β-Ca2SiO4 [P21/c]
functional: an estimate of Eu²⁺'s light (r2SCAN+U ΔSCF and a learned potential's force constants)
estimated Stokes shift of Eu²⁺: 0.75 eV
estimated width of Eu²⁺'s emission band at 300 K: 346 meV

triclinic Sr₃Ge₂B₆O₁₆ [#2]
functional: an estimate of Eu²⁺'s light (r2SCAN+U ΔSCF and a learned potential's force constants)
estimated Stokes shift of Eu²⁺: 0.53 eV
estimated width of Eu²⁺'s emission band at 300 K: 307 meV

CaSi2O5 [P-1]
functional: an estimate of Eu²⁺'s light (r2SCAN+U ΔSCF and a learned potential's force constants)
estimated Stokes shift of Eu²⁺: 0.36 eV
estimated width of Eu²⁺'s emission band at 300 K: 253 meV